Simulation summary

Ta [Im-3m] by RPBE → change in equilibrium volume relative to rev-vdW-DF2 3.6 %
hcp Hf by RPBE → change in equilibrium volume relative to rev-vdW-DF2 5.2 %
fluorite-type NiSi2 by optB88-vdW → change in equilibrium volume relative to rev-vdW-DF2 1.4 %
C40 NbSi2 [P6422] by optB88-vdW → change in equilibrium volume relative to rev-vdW-DF2 1.4 %
D022 Al3Ta by RPBE → change in equilibrium volume relative to rev-vdW-DF2 2.7 %